Q: What does r2SCAN with semicore states give for an O atom (bonded to 3 In at 2.05 to 2.14 Å) in amorphous indium zinc oxide with an atomic In:Zn ratio of 2:1 (pristine, quenched model 5) (remark: such values missed their lab check; a learned potential made the glass)?
A: The quadrupole coupling C_Q of ¹⁷O is 5.98 MHz.